| crystal | space group | functional | remark | energy of mixing from Cu2GeTe3 and Cu2SiTe3 in the Imm2 structure [meV/atom] |
|---|---|---|---|---|
| Cu<sub>4</sub>SiGeTe<sub>6</sub> | Cm, no. 8 | PBEsol+D3(BJ) | doubtful: it includes the strain energy of another functional's geometry | -0.733 |